Computed values

SiCl2I2* → SiCl2I* + I* on Co/Si-terminated CoSi(100); RPBE//rev-vdW-DF2 (remark: not checked against measurements; an adsorbed state has a lower form, perhaps behind a barrier); reaction energy (each species adsorbed separately): -1.46 eV
the reaction Al(CH3)2ClF* → Al(CH3)ClF* + CH3* on Al/Ir-terminated IrAl(110); r2SCAN+rVV10//rev-vdW-DF2 (remark: this method puts whole depositions too far uphill); reaction energy (each species adsorbed separately): -0.56 eV
amorphous Al2SiO5, reaction Al-O + H2O → Al-OH + H-O of one molecule with one Al-O bond, at one 1.81 Å bond picked as typical, with the attacked Al bonded to 4 O, and the leaving O to 3 Al at angles of 110° and 115° to the bond; r2SCAN+rVV10 (remark: this method missed its lab check on reaction energies; a learned potential made the glass; other bonds change too; the search is unsure in glasses with a metal; the attacked bond doesn't fully break); reaction energy (from the free gas and the empty glass, negative if favourable): -0.04 eV
RuF* + H* → Ru* + HF* on Ru(0001); RPBE//rev-vdW-DF2 (remark: this method puts whole depositions too far uphill); reaction energy (each species adsorbed separately): 1.49 eV